Task: estimate the rev-vdW-DF2 result for B1 SiC (remark: doubtful: it includes the strain energy of another functional's geometry).
Answer: ΔE (vs. R3m phase) 739.3 meV per atom